First-principles data

orthorhombic Ir3Ru2Ti3Si2O20 (space group Cmm2) was studied in r2SCAN+U (remark: the magnetic order is undecided), where its maximum local magnetic moment equals 0.38 μ_B, its saturation magnetisation μ_0M_s equals 0.05 T and its magnitude of the spin polarisation P at the Fermi energy equals 29 %.